| Compound | Symmetry | Case | Theory | Result |
|---|---|---|---|---|
| Ta$_{3}$SI$_{4}$Cl$_{3}$ | P3m1 | - | HSE06+D3 | volume 25.9 Å³/atom |
| YPt2Au3 | Imm2 | - | r²SCAN | elongation of the equilibrium shape 1.01; flatness of the equilibrium shape 1.1; mean surface energy of the equilibrium shape 1.26 J/m²; formation energy of a 5 nm particle -0.464 eV per atom; sphericity of the equilibrium shape 0.96 |
| TiTaSe$_{4}$ | P2/m | (001)-oriented surface | r2SCAN+rVV10 | work function 5.10 eV |
| La$_{2}$AuSi$_{3}$ | Fmmm | - | r²SCAN | shear modulus 63 GPa; Young's modulus 156 GPa |